DFT results

formula, theory, "Sn–C bond distance (reacting bond, first reactant) [Å]", Mayer bond order of the reacting Sn-C bond in the first reactant, "q(Sn) (Hirshfeld, reactant 1) [e]", d(H–N) of the reacting bond in the second reactant [Å], BO_Mayer(H–N) of the reacting bond in reactant 2
Sn(CH3)3(NH2) + NH3 → Sn(CH3)2(NH2)2 + CH4 (gas-phase protonolysis), ωB97X-D3(BJ), 2.13, 1.04, 0.56, 1.01, 1.00